Calculations on TiSiC2 in P3m1 (P3m1 order with 38% unlike pairs) with WC (remark: doubtful: it includes the strain energy of another functional's geometry) yield an energy relative to the P63mc order of -33.18 meV/atom. With PET-OMat-S (machine-learned potential), we obtain for PbSiC₂ in P3m1 (P3m1 order with 38% unlike pairs) an energy relative to the P63mc order of 9.810 meV/atom. With SevenNet-l3i5 (machine-learned potential), we obtain for HgMgSe₂ in P3m1 (P3m1 order with 25% unlike pairs) an energy relative to the P63mc order of -12.68 meV/atom. With WC, we obtain for NbSiC2 in P3m1 (P3m1 order with 38% unlike pairs) (remark: doubtful: it includes the strain energy of another functional's geometry) an energy relative to the P63mc order of -30.28 meV/atom. Calculations on GaAl₂N₃ in P3m1 (P3m1 order with 17% unlike pairs) with PBEsol+D3(BJ) (remark: doubtful: it includes the strain energy of another functional's geometry) yield an energy relative to the P63mc order of -0.383 meV/atom. Calculations on ZrSiC₂ in P3m1 (P3m1 order with 12% unlike pairs) with WC (remark: doubtful: it includes the strain energy of another functional's geometry) yield an energy relative to the P63mc order of -91.43 meV/atom. Calculations on MgCdSe₂ in P3m1 (P3m1 order with 38% unlike pairs) with PET-OMat-S (machine-learned potential) yield an energy relative to the P63mc order of -0.711 meV/atom.